* monoclinic In2Te2S3 [C2/m]: PET-MAD-S 1.6+D3(BJ) (machine-learned potential) (remark: doubtful: the cell and its end members may not have kept one structure) E_mix (ref. In2Te5 and In2S5, both C2/m) -17.72 meV per atom